Simulation summary

Q: What does PBEsol at r2SCAN's lattice give for C_i–Mg_Si in 4H-silicon carbide (4H polytype, charge +1, Cs symmetry)?
A: The carbon–carbon bond distance (shortest in the defect centre) is 1.516 Å and the mean Mg–C distance (defect Mg to 2 C neighbours) is 1.906 Å.